Computed values

HNMe2 adsorbed on diamond(100)-(2×1), with one H on each dimer atom (molecular adsorbate, areal density 0.99 nm⁻²) was studied in r2SCAN+rVV10, where its deformation energy of the surface equals 0.00 eV, its deformation energy of the adsorbate equals 0.00 eV, its interaction energy of the deformed adsorbate and surface equals -0.30 eV and its nonlocal dispersion term of the adsorption energy equals -0.21 eV.